non-crystalline In–Ga–Zn oxide with [In]:[Ga]:[Zn] = 3:2:1, In atom (bonded to 5 O; 3.59 Å from the defect) at interstitial H (charge +1; as a hydroxyl; nearest metals In at 2.6 Å, In at 2.7 Å, In at 2.7 Å, Ga at 2.8 Å and In at 3.0 Å)
functional: HSE06 on r2SCAN geometries
remark: such values missed their lab check, which had only other elements; a learned potential made the glass
¹¹⁵In NQCC (C_Q): -193 MHz